Calculated properties

Ba6Au3SbAs2 in Immm was studied in PET-OMat-S (machine-learned potential), where its transverse speed of sound in a polycrystal equals 1.561 km/s and its elastic Debye temperature equals 160.1 K.
Within PET-MAD-S 1.6 (machine-learned potential), Ti3AlCu12 in Fmm2, no. 42 is found to have a transverse speed of sound in a polycrystal of 2.638 km/s and an elastic Debye temperature of 379.4 K.
Within PET-OMat-S (machine-learned potential), Ta4NbV2 in P21/m is found to have a transverse speed of sound in a polycrystal of 1.443 km/s and an elastic Debye temperature of 189.9 K.
Au3Te6Br2Cl in P1, no. 1 was studied in rVV10, where its transverse speed of sound in a polycrystal equals 1.166 km/s and its elastic Debye temperature equals 125.2 K.
Within PET-OMat-S (machine-learned potential), Sc4Hf4CoIr3Cu4 in P-43m is found to have a transverse speed of sound in a polycrystal of 2.103 km/s and an elastic Debye temperature of 273.9 K.
Ca3Bi3As2PSe2S in P1, no. 1 was studied in MACE-MPA-0 (machine-learned potential), where its transverse speed of sound in a polycrystal equals 2.244 km/s and its elastic Debye temperature equals 247.6 K.
SrCa7N4H4 in R3m, no. 160 was studied in PET-OMAD-S (machine-learned potential), where its transverse speed of sound in a polycrystal equals 3.911 km/s and its elastic Debye temperature equals 510.3 K.
Mn2PtNi9 in P-3m1 was studied in PBEsol, where its transverse speed of sound in a polycrystal equals 3.097 km/s and its elastic Debye temperature equals 460.9 K.